{"compound": "Al3CrO6", "space_group": "R-3", "method": "HSE06", "volume per atom [A^3/atom]": 8.8}
{"compound": "TiTeF8", "space_group": "Pbca", "method": "r²SCAN+rVV10", "volume per atom [A^3/atom]": 14.1}
{"compound": "monoclinic ScMn2Si", "space_group": "C2, #5", "method": "r²SCAN", "volume per atom [A^3/atom]": 15.4}
{"compound": "Mn2Te2Se", "space_group": "C2/c", "method": "r²SCAN+rVV10", "volume per atom [A^3/atom]": 26.3}
{"compound": "orthorhombic InTiWN2", "space_group": "Cmcm, #63", "method": "r²SCAN", "volume per atom [A^3/atom]": 13.8}
{"compound": "Ag3Al", "space_group": "Pm-3m", "system": "no spin", "method": "r²SCAN", "volume per atom [A^3/atom]": 16.6}
{"compound": "cubic Ag2InSbO6", "space_group": "Pn-3, #201", "method": "r²SCAN+rVV10", "volume per atom [A^3/atom]": 12.0}
{"compound": "tetragonal HgGeSb2", "space_group": "I-42d, #122", "method": "r²SCAN", "volume per atom [A^3/atom]": 31.6}